Calculated properties

ordered BeTe0.5Se0.5(100) slab (space group #115), BeSe termination above BeTe, from the bulk band edges / DFT-r2SCAN / conduction band minimum below the vacuum level 3.17 eV
cubic Gd2O3(110) slab, GdO2 termination above O, from the bulk band edges / DFT-HSE06 / conduction band minimum below the vacuum level 0.56 eV [measured: Gd2O3 (Ia-3): electron affinity 2.5 eV]
IrBaSbO6(10-11) slab (space group #149), 2 O termination above Sb, from the bulk band edges / DFT-r2SCAN / conduction band minimum below the vacuum level 5.14 eV
AlCl3(010) slab (space group #12), half a plane of Cl termination above Al, from the bulk band edges / DFT-HSE06 / conduction band minimum below the vacuum level 3.17 eV
Dy4B4O11F2 (space group C2/c), (100) surface, ending in O over Dy, from the bulk band edges / DFT-r2SCAN (remark: 4f levels left out) / conduction band minimum below the vacuum level 0.61 eV
ScCuBaS3(130) slab (space group #63), Cu termination above Ba, from the bulk band edges / DFT-HSE06 / conduction band minimum below the vacuum level 2.63 eV
NbKF6(102) slab (space group #132), F termination above F and F, from the bulk band edges / DFT-HSE06 / conduction band minimum below the vacuum level 3.59 eV
Rh2BaGe4S6(100) slab (space group #61), S termination above Ge, from the bulk band edges / DFT-HSE06 / conduction band minimum below the vacuum level 3.51 eV